Computed values

## cubic Y2O3 (Ia-3), Hf on Y's site next to interstitial H, charge -1, C1 symmetry
PBEsol at r2SCAN's lattice results
mean distance from H to 4 Y neighbours (for the defect's H): 2.315 Å